Computed values

| Compound | Space group | Theory | g(E_F) [per eV per atom] |
|---|---|---|---|
| Ca₄SbTe₃ | #221 | r2SCAN+rVV10 | 0.54 |
| Sc2MgGeC | P4/mmm | DFT-r2SCAN | 0.079 |
| SnCu | #63 | DFT-r2SCAN | 0.31 |
| Sn₂Mg₂CaBa | #164 | DFT-r2SCAN | 0.13 |